Simulation summary

DFT (PBE) predicts that a TiSiO₄(100) slab (Cmmm) (9.4 Å thin film) has an ionization potential of 7.45 eV. PBE+D4 gives the (110) surface of zinc-blende GaP (F-43m) (7.7 Å film) a specific surface energy of 1.08 J/m^2. Experimentally, the (110) surface of GaP (F-43m) has a surface energy of 0.94 J/m² ((110) face, fracture energy, fracture experiments). DFT (PBEsol) gives CrFe₂ (P-3m1) a magnetic moment per atom of 1.21 μB per atom. DFT (PBEsol) predicts that a Ge-on-Sb substitution (Ge_Sb) (next to 1 Cu and 3 Mg) in SrMgCuSb₂ (P3m1) (1 out of 12) has a DOS within ~0.4 eV of EF of 0.478 states/eV per atom.